HSEsol gives orthorhombic In1 Te2 Y1 [Amm2, No. 38] a calculated lowest direct bandgap of 0.415 eV. r2SCANh gives orthorhombic H4 I1 K5 [Immm, No. 71] a calculated lowest direct bandgap of 4.505 eV. BLYP gives trigonal As1 Bi1 O6 Sr1 [P312, No. 149] a calculated lowest direct bandgap of 1.405 eV. HSE06 hybrid DFT predicts that tetragonal Al5 Ga1 P6 [P-4m2, No. 115] has a calculated lowest direct bandgap of 2.290 eV.